Task: estimate the r²SCAN result for Sn₂TaNbO₇ [Cm, monoclinic] (+2% uniaxial strain along [001]).
Answer: a-axis length 8.068 Å, unit-cell edge length b 6.970 Å, lattice constant c 5.589 Å, crystallographic density Dx 6.602 g/cm3, mean nearest-neighbor separation 1.938 Å and min. Sn–1NN distance 2.170 Å

Task: estimate the r²SCAN result for YSc2Al3N6 [P3m1].
Answer: enthalpy of formation -1.64 eV/atom

Task: estimate the r2SCAN+D3(BJ) result for HfSnS₄ [P-3m1, trigonal] (1 + 1 superlattice) (remark: doubtful).
Answer: average κL at room temperature 11.58 W/m·K and average lattice thermal conductivity of the isotopically pure crystal at room temperature 11.77 W/m·K

Task: estimate the PBEsol+DMFT result for Ta₂Pd [P4/nmm, tetragonal].
Answer: highest long-lived on-site d-electron moment in the paramagnetic (PM) phase 0.009 μB, largest instantaneous d-electron local moment 0.806 μB and quasiparticle mass renormalisation 1.005

Q: What does r²SCAN give for ordered In₀.₈Al₀.₂Sb₀.₆P₀.₄ [Cm, monoclinic] (+1% biaxial strain in the (001) plane)?
A: The mean atomic volume is 30.2 Å³/atom.

Task: estimate the OFR2 result for Lu₂Pd₂Ge [Immm, orthorhombic].
Answer: average DOS within approximately ±0.2 eV of the Fermi level 0.600 states/eV per atom

Q: What does r²SCAN give for rhombohedral lanthanum gallate (+3.6% biaxial strain in the (0001) plane)?
A: The total (electronic + ionic) dielectric constant is 36.6.
Experimentally, unstrained LaGaO3 (phase not stated) has a static permittivity of 26 (single crystal, at 500 GHz).

Q: What does r²SCAN give for Pb3Si2C3 [Fmm2]?
A: The enthalpy of formation is 0.72 eV/atom.

Q: What does PET-OMat-S (machine-learned potential) give for YRu2P2 [I4/mmm] (+1.12% shear strain between [100] and [001])?
A: The strain energy is 0.549 meV per atom and the shear stress τ is 0.972 GPa.

Task: estimate the r²SCAN result for AgPt [P4/nmm, tetragonal].
Answer: crystallographic density Dx 15.60 g/cm3, mean nearest-neighbor separation 2.793 Å, a-axis length 2.794 Å, lattice constant c 8.261 Å and mean distance d_avg of the 12 nearest atoms from the Ag site 2.858 Å

Q: What does SOGGA give for CdMg3S3Se [R3m]?
A: The electron band mass is 0.21 m_e.

Q: What does PBEsol give for TlCdRhCl₆ [P312, trigonal] (-0.5% biaxial strain in the (10-10) plane)?
A: The wavenumber of the lowest-lying optical phonon at the Brillouin zone centre (negative if imaginary) is 28.44 1/cm.